First-principles data

| compound | space group | case | theory | calculated widest gap near the Fermi level [eV] | calculated gap between filled and empty levels [eV] |
|---|---|---|---|---|---|
| Ga8PAs7 | I-42m | - | MS-PBEl | 0.887 | 0.887 |
| RbAcIn2Br6 | R3 | Zn substituting for In (site 1 of 2), 1 in 6 | PBEsol | 1.415 | 0.293 |
| Hg2Zn6S5Se3 | R3m | arsenic-on-selenium substitution (site 1 of 3), 1 of 9 replaced | PBEsol0 | 0.702 | 0.000 |
| Ca6TiO8 | Fm-3m | neutral missing oxygen atom (5-fold site), supercell size: 30 atoms | PBEsol+U | 2.946 | 0.551 |